First-principles data

At the PBEsol on r2SCAN geometries level, Sb diffusing by the vacancy mechanism in IrAl (Pm-3m) (occupying the Ir lattice site, associated with a missing Ir atom) (remark: not checked against measurements; an upper bound; activation energies built on it missed their lab check) shows a migration energy for three-dimensional diffusion of 4.14 eV and a peak energy of the highest impurity–vacancy exchange step, measured from the most strongly bound impurity–vacancy pair of 1.15 eV.
At the r2SCAN meta-GGA level, Ta migration by the vacancy mechanism in W (Im-3m) (path: the lowest for long-range travel, on W's site, paired with a vacancy of W) shows an activation energy for migration of 1.89 eV.
According to optB86b-vdW on r2SCAN geometries, Ru migration by the interstitial mechanism in TaN (P-62m) (remark: not checked against measurements) has a migration energy along [001] of 2.20 eV and a migration energy for three-dimensional diffusion of 2.71 eV.
According to PBEsol on r2SCAN geometries, Y diffusing by the vacancy mechanism in nickel monoaluminide (NiAl) (Pm-3m) (begun from Y on an Ni site and an Ni vacancy, lowest pair configuration with Y relocated to an Al site) (remark: not checked against measurements; an upper bound; activation energies built on it missed their lab check) has a migration energy for three-dimensional diffusion of 2.63 eV and a peak energy of the highest impurity–vacancy exchange step, measured from the most strongly bound impurity–vacancy pair of 0.69 eV.
At the optB86b-vdW on r2SCAN geometries level, Bi diffusing by the vacancy mechanism in tungsten carbide (WC) (P-6m2) (occupying the W lattice site, associated with a missing W atom) (remark: not checked against measurements; activation energies built on it missed their lab check) shows an activation energy for migration within the (001) plane of 4.64 eV, an upper bound on the migration barrier for three-dimensional diffusion of 4.79 eV and a peak energy of the highest impurity–vacancy exchange step, measured from the most strongly bound impurity–vacancy pair of 1.44 eV.
At the DFT (PBEsol) level, diffusion of the pair of substitutional Ti and a vacancy on Si sites along the Σ11 (113)[1-10] symmetric tilt grain boundary in fluorite CoSi2 (remark: not checked against measurements; a lower path may exist) shows a migration barrier along [1-10] of 3.05 eV, a migration barrier along [33-2] of 3.19 eV, a lowest-direction migration energy relative to bulk of 1.09 eV and a migration barrier in the easiest direction minus the bulk's, plus the segregation energy of -1.79 eV.
At the PBEsol on r2SCAN geometries level, Si migration by the vacancy mechanism in Ni2Al3 (P-3m1) (on Ni's site, paired with a vacancy of Ni) (remark: not checked against measurements; the whole cell distorts, so it may depend on the cell's size; an upper bound; activation energies built on it missed their lab check) shows a migration energy for three-dimensional diffusion of 2.76 eV and a peak energy of the highest impurity–vacancy exchange step, measured from the most strongly bound impurity–vacancy pair of 1.47 eV.
At the optB86b-vdW on r2SCAN geometries level, Os diffusing by the vacancy mechanism in hafnium nitride (HfN) (Fm-3m) (occupying the Hf lattice site, associated with a missing Hf atom) (remark: not checked against measurements; activation energies built on it missed their lab check) shows a migration energy for three-dimensional diffusion of 2.89 eV and a peak energy of the highest impurity–vacancy exchange step, measured from the most strongly bound impurity–vacancy pair of 2.89 eV.
According to RPBE, diffusion of the N vacancy along the Σ11 (113)[1-10] symmetric tilt grain boundary in rock-salt TiN (remark: not checked against measurements) has a migration barrier along [1-10] of 0.78 eV, a migration barrier along [33-2] of 2.37 eV, a lowest-direction migration energy relative to bulk of -2.55 eV and a migration barrier in the easiest direction minus the bulk's, plus the segregation energy of -2.30 eV.
According to r2SCAN meta-GGA, In diffusing by the vacancy mechanism in ruthenium aluminide (RuAl) (Pm-3m) (occupying the Ru lattice site, associated with a missing Ru atom) (remark: not checked against measurements; an upper bound; activation energies built on it missed their lab check) has a migration energy for three-dimensional diffusion of 2.39 eV and a peak energy of the highest impurity–vacancy exchange step, measured from the most strongly bound impurity–vacancy pair of 1.98 eV.
At the PBEsol on r2SCAN geometries level, Os migration by the vacancy mechanism in IrSi (Pnma) (on Ir's site, paired with a vacancy of Ir, axes b < a < c) (remark: not checked against measurements; an upper bound; activation energies built on it missed their lab check) shows a migration energy along [010] of 3.13 eV, an upper bound on the migration barrier for three-dimensional diffusion of 3.17 eV and a peak energy of the highest impurity–vacancy exchange step, measured from the most strongly bound impurity–vacancy pair of 3.13 eV.
According to optB86b-vdW on r2SCAN geometries, Ca diffusing by the vacancy mechanism in platinum dialuminide (PtAl₂) (Fm-3m) (occupying the Al lattice site, associated with a missing Al atom) (remark: not checked against measurements; activation energies built on it missed their lab check) has a migration energy for three-dimensional diffusion of 1.07 eV and a peak energy of the highest impurity–vacancy exchange step, measured from the most strongly bound impurity–vacancy pair of 1.07 eV.
According to DFT (PBEsol), diffusion of the Cd_Be-v_Be complex in wurtzite beryllium oxide (path: the lowest for long-range travel within one plane, charge -2) (remark: not checked against measurements) has an activation energy for migration of 1.94 eV.
According to RPBE, diffusion of the pair of substitutional Mo and a vacancy on Ti sites along the (131) twin boundary in C54 TiSi2 (with a the shortest axis and c the longest) (remark: not checked against measurements; a path might leave an antisite behind; may depend on the cell's width; a lower path may exist) has a migration barrier in the plane, perpendicular to [10-1] of 4.61 eV, a lowest-direction migration energy relative to bulk of -0.51 eV and a migration barrier in the easiest direction minus the bulk's, plus the segregation energy of -1.53 eV.
At the optB86b-vdW on r2SCAN geometries level, Rh diffusing by the vacancy mechanism in molybdenum phosphide (MoP) (P-6m2) (occupying the P lattice site, associated with a missing P atom) (remark: not checked against measurements; an upper bound; activation energies built on it missed their lab check) shows an activation energy for migration within the (001) plane of 1.92 eV, an upper bound on the migration barrier for three-dimensional diffusion of 3.45 eV and a peak energy of the highest impurity–vacancy exchange step, measured from the most strongly bound impurity–vacancy pair of 1.23 eV.
According to DFT (PBEsol), diffusion of the pair of substitutional S and a vacancy on Ni sites along the coincidence interface of NiAl(110) with N-terminated wurtzite AlN(000-1) (matched at 8:11 surface cells, rotated by 12.4°, AlN strained by 3.7% and -2.7%) (remark: the same calculation in r2SCAN missed its lab check; an idealized interface; a path might leave an antisite behind; a lower path may exist) has a migration barrier along [001] of 3.41 eV, a migration barrier along [1-10] of 2.48 eV, a lowest-direction migration energy relative to bulk of -0.22 eV and a migration barrier in the easiest direction minus the bulk's, plus the segregation energy of -3.54 eV.
According to DFT (PBEsol), the silicon vacancy on the (103)-oriented surface of C11b-structured WSi₂ terminated by both Si and W atoms (unreconstructed surface) (remark: the same calculation in r2SCAN missed its lab check on pure metals' adatoms; this ideal face wouldn't be stable in equilibrium) has a migration barrier along [010] of 0.91 eV and a migration barrier across [010] of 1.57 eV.
According to RPBE on r2SCAN geometries, Si diffusing by the vacancy mechanism in purple plague (AuAl₂) (Fm-3m) (occupying the Al lattice site, associated with a missing Al atom) (remark: not checked against measurements; activation energies built on it missed their lab check) has a migration energy for three-dimensional diffusion of 1.05 eV and a peak energy of the highest impurity–vacancy exchange step, measured from the most strongly bound impurity–vacancy pair of 1.05 eV.
At the RPBE on r2SCAN geometries level, Ta hopping between interstitial positions in niobium disilicide (NbSi₂) (P6₂22) (remark: not checked against measurements) shows a migration energy along [001] of 0.85 eV, a migration energy for three-dimensional diffusion of 1.11 eV, a formation energy of the highest transition state for Ta migration, referenced to bulk Ta of 5.44 eV, a ΔE (true interstitial − most stable form, on a host atom's site) of 0.10 eV and a direct interstitial hopping barrier (no intermediate substitutional configuration) of 0.75 eV.
According to r2SCAN meta-GGA, Au diffusing by the vacancy mechanism in OsAl (Pm-3m) (occupying the Os lattice site, associated with a missing Os atom) (remark: not checked against measurements; an upper bound; activation energies built on it missed their lab check) has a migration energy for three-dimensional diffusion of 3.16 eV and a peak energy of the highest impurity–vacancy exchange step, measured from the most strongly bound impurity–vacancy pair of 2.24 eV.
At the optB86b-vdW on r2SCAN geometries level, Zr migration by the vacancy mechanism in NbB2 (P6/mmm) (on Nb's site, paired with a vacancy of Nb) (remark: not checked against measurements; activation energies built on it missed their lab check) shows an activation energy for migration within the (001) plane of 6.07 eV, an upper bound on the migration barrier for three-dimensional diffusion of 9.38 eV and a peak energy of the highest impurity–vacancy exchange step, measured from the most strongly bound impurity–vacancy pair of 6.07 eV.
At the RPBE on r2SCAN geometries level, In diffusing by the vacancy mechanism in tantalum hemicarbide (Ta₂C) (P-3m1) (occupying the Ta lattice site, associated with a missing Ta atom) (remark: not checked against measurements; activation energies built on it missed their lab check) shows an activation energy for migration within the (001) plane of 3.94 eV, an upper bound on the migration barrier for three-dimensional diffusion of 6.12 eV and a peak energy of the highest impurity–vacancy exchange step, measured from the most strongly bound impurity–vacancy pair of 1.84 eV.
At the r2SCAN meta-GGA level, Ti diffusing by the vacancy mechanism in zirconium carbide (ZrC) (Fm-3m) (occupying the Zr lattice site, associated with a missing Zr atom) (remark: not checked against measurements; a lower path may be missing; activation energies built on it missed their lab check) shows a migration energy for three-dimensional diffusion of 5.37 eV and a peak energy of the highest impurity–vacancy exchange step, measured from the most strongly bound impurity–vacancy pair of 5.16 eV.
According to HSE06 hybrid DFT, Hf hopping between interstitial positions in c-boron nitride (path: the lowest for long-range travel, charge +2) (remark: not checked against measurements) has an activation energy for migration of 3.99 eV, a migration volume ΔVm = ∂Em/∂P of -1.2 Å^3, a lowest slope of migration energy vs. tensile biaxial strain in the (001) plane among hop orientations of -66 meV/%, a strain derivative of the migration barrier for biaxial strain in the (001) plane (tensile positive), maximum over orientations of 112 meV/%, a smallest signed change in migration barrier per unit tensile strain over all orientations, uniaxial stress along [110] of -149 meV/% and a max. dE_m/dε over orientations (uniaxial stress ∥ [110], tensile ε > 0) of 90 meV/%.